1. cubic Ne (space group Im3̄m, #229), biaxial ε∥ = +2%, (001) plane: rVV10 (remark: doubtful: two programs disagree under rVV10) volume 16.9 Å³/atom
2. Co2NiIr2Al5 (space group P-1), P-1 order: SOGGA11 density of states within about 0.4 eV of the Fermi level 0.438 states/eV per atom